- TaIBr$_{4}$ (No. 2): HSE06 with spin-orbit coupling band gap by HSE06 with spin-orbit coupling 2.40 eV, inversion energy by HSE06 (negative if inverted) 2.50 eV, topological band gap by HSE06 0.00 eV
- In$_{2}$SnSe$_{4}$ (No. 66): HSE06 with spin-orbit coupling band gap by HSE06 with spin-orbit coupling 1.66 eV, inversion energy by HSE06 (negative if inverted) 2.03 eV, topological band gap by HSE06 0.00 eV
- HgSb$_{2}$ (No. 98): HSE06 with spin-orbit coupling band gap by HSE06 with spin-orbit coupling 0.00 eV, inversion energy by HSE06 (negative if inverted) -0.30 eV
- Sn5Se6 (R-3m): HSE06 with spin-orbit coupling band gap by HSE06 with spin-orbit coupling 0.00 eV, topological band gap by HSE06 0.00 eV